Computed values

tetragonal Co3Pt2Ni3 (space group P4mm, no. 99) was studied in LAK, where its DOS within ~0.4 eV of EF equals 0.802 states/eV per atom, its near-EF spin polarization equals -69.44 % and its largest single-site spin moment (m_max) equals 2.133 μB.
A W dopant on a Hf site (site 1 of 3) in orthorhombic Hf3P2 (space group Pnma, no. 62) (substituted fraction x = 1/24) was studied in DFT (PBEsol), where its DOS within ~0.4 eV of EF equals 0.462 states/eV per atom.
Within optB88-vdW, a Sb dopant on a Ta site in theta-TaN (substituted fraction x = 1/18) is found to have a DOS within ~0.4 eV of EF of 0.060 states/eV per atom.
An In dopant on a Mo site (site 4 of 4) in monoclinic Mo4Se3Te5 (space group Pm, no. 6) (25% In-doped) was studied in PBE+D3(BJ), where its DOS within ~0.4 eV of EF equals 0.493 states/eV per atom.
Within WC, β-WP2 is found to have a DOS within ~0.4 eV of EF of 0.187 states/eV per atom.
A neutral Ni-on-Al antisite defect (site 2 of 2) in triclinic Ni3Al4 (space group P-1, no. 2) (calculated in a cell of 35 atoms) was studied in DFT-LDA, where its DOS within ~0.4 eV of EF equals 0.554 states/eV per atom.
A neutral vacancy on the Ni sublattice (next to 8 Ni and 4 Pt) in tetragonal FePtNi6 (space group P4/mmm, no. 123) (calculated in a cell of 32 atoms) was studied in DFT (PBEsol), where its DOS within ~0.4 eV of EF equals 1.176 states/eV per atom, its near-EF spin polarization equals -50.62 %, its total magnetic moment per cell equals 27.71 μB and its largest single-site spin moment (m_max) equals 2.795 μB.
Within DFT (PBEsol), a neutral Mn-on-Te antisite defect in trigonal Mn3SeTe2 (space group P-3m1, no. 164) (calculated in a cell of 24 atoms) (remark: doubtful) is found to have a DOS within ~0.4 eV of EF of 0.660 states/eV per atom, a near-EF spin polarization of -21.86 %, a total magnetic moment per cell of 45.77 μB and a largest single-site spin moment (m_max) of 4.070 μB.
A Mn substitutional in face-centered cubic Ag (substituted fraction x = 1/27) was studied in DFT (PBEsol) (remark: doubtful: the k-mesh, or the interpolation on it, may be too coarse), where its DOS within ~0.4 eV of EF equals 0.306 states/eV per atom and its near-EF spin polarization equals -7.13 %.
Within DFT (PBE), a neutral N vacancy (site 3 of 3) in YSc5N6 (space group P-3m1) (36-atom cell) is found to have a DOS within ~0.4 eV of EF of 0.128 states/eV per atom.
Within r2SCAN meta-GGA, a neutral Au vacancy in CuAuSn (space group I4/mmm) (30-atom cell) is found to have a DOS within ~0.4 eV of EF of 0.299 states/eV per atom.
A neutral Ge-on-Pd antisite defect in monoclinic Pt3PdGe2Si2 (space group Pm, no. 6) (calculated in a cell of 32 atoms) was studied in r2SCAN meta-GGA, where its DOS within ~0.4 eV of EF equals 0.286 states/eV per atom.
A neutral H interstitial in HfZrN2 (space group P-1) (32-atom cell) was studied in rev-vdW-DF2, where its DOS within ~0.4 eV of EF equals 0.307 states/eV per atom.
Within DFT (PBE), a neutral Ti-on-Cr antisite defect in trigonal CrTiZrN3 (space group P3m1, no. 156) (calculated in a cell of 24 atoms) is found to have a DOS within ~0.4 eV of EF of 0.401 states/eV per atom, a near-EF spin polarization of 0.06 %, a total magnetic moment per cell of 6.047 μB and a largest single-site spin moment (m_max) of 2.204 μB.
TiVWNbO8 (space group Pmmm) was studied in PBE+U, where its DOS within ~0.4 eV of EF equals 0.357 states/eV per atom, its near-EF spin polarization equals 49.55 % and its largest single-site spin moment (m_max) equals 1.729 μB.
Within PBE+D3(BJ), a P dopant on a S site (site 4 of 4) in orthorhombic NbWMo2S8 (space group Pmm2, no. 25) (substituted fraction x = 1/16) is found to have a DOS within ~0.4 eV of EF of 0.290 states/eV per atom.